- C3H6BiN9O [P21/c]: r²SCAN+rVV10 conduction-band effective mass normal to the (001) plane 1.1 m₀, electron effective mass along [010] 4.7 m₀, a-axis electron effective mass 30 m₀
- La6Ga2C [P21/c]: DFT-r2SCAN N(E_F) 0.86 per eV per atom
- Sn6TaOF15 [Cc]: DFT-r2SCAN energy above the convex hull 0.0 meV/atom, E_coh 4.52 eV per atom, ρ_calc 4.83 g cm⁻³, formation energy with SOC -2.620 eV per atom
- RbTl2CrBr6 [R-3]: DFT-HSE06 computed E_g (direct) 2.86 eV, computed electronic band gap E_g with SOC included 2.64 eV
- NaGeSbO5 [Pna21]: DFT-r2SCAN electron density-of-states effective mass 0.39 m₀, effective conduction band density of states (300 K) 6.2e+18 cm⁻³, ΔE to next CB 0.92 eV, hole effective mass 11 m₀, valence-band density-of-states effective mass 15 m₀, effective density of states for holes at T = 300 K 1.5e+21 cm⁻³
- SrCo3(PO4)3 [Imma]: r²SCAN+U single-crystal elastic constant C11 226 GPa, single-crystal elastic constant C12 80.6 GPa, single-crystal elastic constant C13 71.1 GPa, single-crystal elastic constant C22 202 GPa, single-crystal elastic constant C23 63.1 GPa, single-crystal elastic constant C33 201 GPa
- NaW2O2F9 [P2/c]: r²SCAN+rVV10 computed E_g (direct) 4.71 eV, computed electronic band gap E_g with SOC included 4.66 eV
- Na2Zn(CO3)2 [R-3]: DFT-r2SCAN zinc 3d occupation number per atom 10, barycentre of the filled part of the Zn 3d band referenced to the valence band edge E_v -4.09 eV, carbon 2p occupation number per atom 1.4, barycentre of the filled part of the C 2p band referenced to the valence band edge E_v -6.13 eV, oxygen 2p occupation number per atom 4.9, barycentre of the filled part of the O 2p band referenced to the valence band edge E_v -3.21 eV
- YCuAl2 [Cmcm]: DFT-r2SCAN (remark: metallic, and in good metals electrons carry most of the heat) PBEsol Wiedemann-Franz electronic thermal conductivity κ_el at 300 K 21 W m⁻¹ K⁻¹, bulk-to-shear modulus ratio 2.00, longitudinal sound velocity 5.74 km s⁻¹, sound velocity v_T (shear mode) 3.14 km s⁻¹, mean acoustic wave velocity 3.51 km s⁻¹, Debye temp. 392 K, amorphous limit of the lattice thermal conductivity 0.94 W m⁻¹ K⁻¹
- LaRhPdSnAs [P4/nmm]: DFT-r2SCAN lanthanum 5d occupation number per atom 2.1, occupied La 5d band centre relative to E_F -2.54 eV, lanthanum 4f occupation number per atom 0.2, occupied La 4f band centre relative to E_F -1.87 eV, rhodium 4d occupation number per atom 8.3, occupied Rh 4d band centre relative to E_F -2.87 eV
- SrPd11Si [C2/m]: DFT-r2SCAN ε″ (interband, 0.5 eV) 94, ε″ (interband, 0.75 eV) 58, ε″ (interband, 1 eV) 39, ε″ (interband, 1.25 eV) 31, ε″ (interband, 1.5 eV) 25, ε″ (interband, 2 eV) 19
- Sc6Au5Zn [Cmmm]: DFT-r2SCAN mean net atomic charge of Sc from Bader analysis 1.63 e, mean net atomic charge of Au from Bader analysis -1.79 e, mean net atomic charge of Zn from Bader analysis -0.81 e